Simulation summary

Q: What does r2SCAN give for Sr₂ScMg₃Sn₄ (space group P-4m2, #115)?
A: The imaginary part of the interband dielectric function at 0.5 eV is 17, the imaginary part of the interband dielectric function at 0.75 eV is 5.5, the imaginary part of the interband dielectric function at 1 eV is 4.2, the imaginary part of the interband dielectric function at 1.25 eV is 6.6, the imaginary part of the interband dielectric function at 1.5 eV is 12 and the imaginary part of the interband dielectric function at 2 eV is 17.

Task: estimate the r2SCAN result for Sc₂Ni₃Ge (space group R-3m, #166).
Answer: imaginary part of the interband dielectric function at 3 eV 12 and imaginary part of the interband dielectric function at 5 eV 7.3

Q: What does r2SCAN give for Zr₆ZnN (space group P-1, #2)?
A: The imaginary part of the interband dielectric function at 3 eV is 14 and the imaginary part of the interband dielectric function at 5 eV is 7.7.

Q: What does r2SCAN give for Cu₂AgZn₂ (space group P4/mbm, #127)?
A: The imaginary part of the interband dielectric function at 0.5 eV is 51, the imaginary part of the interband dielectric function at 0.75 eV is 46, the imaginary part of the interband dielectric function at 1 eV is 29, the imaginary part of the interband dielectric function at 1.25 eV is 21, the imaginary part of the interband dielectric function at 1.5 eV is 20 and the imaginary part of the interband dielectric function at 2 eV is 16.